HfZrO4 [Pc] was studied in PBEsol, where its average nearest-neighbor distance at the 5-coordinate Zr site equals 2.115 Å.